Crystal  Space group  Method  Remark  Reciprocal of the direction-averaged inverse hole effective mass [m_e]
YVO4 (yttrium vanadate)  I41/amd  r2SCAN meta-GGA  doubtful  4.208
Cu2GeO3  Cc  r2SCAN+D3(BJ)  doubtful  3.569